Calculated properties

| Compound | Space group | Method | Remark | Magnetic moment [μ_B/atom] |
|---|---|---|---|---|
| stannite AZTS | - | HSE06 hybrid DFT | - | 0.00 |
| Pd5CuHg3 | Cmmm | r2SCAN meta-GGA | - | 0.00 |
| delafossite AgTaN2 | - | HSE06 hybrid DFT | - | 0.00 |
| tetragonal Nb4MoGaSn2 | I4/mcm, no. 140 | r2SCAN+rVV10 | - | 0.00 |
| hexagonal TiMo2ZnC2 | P6_3/mmc, no. 194 | r2SCAN meta-GGA | - | 0.00 |
| LiCaPdSb | F-43m | r2SCAN+rVV10 | - | 0.00 |
| Ge3SeS2 | P21/m | r2SCAN+rVV10 | - | 0.00 |
| trigonal Mn3Nb6O11 | P-3m1, no. 164 | r2SCAN+U | the magnetic order is undecided | 0.00 |